Calculated properties

| compound | symmetry | method | mean atomic volume [Å^3/atom] |
|---|---|---|---|
| Sn3N4 | P31c | r²SCAN | 17 |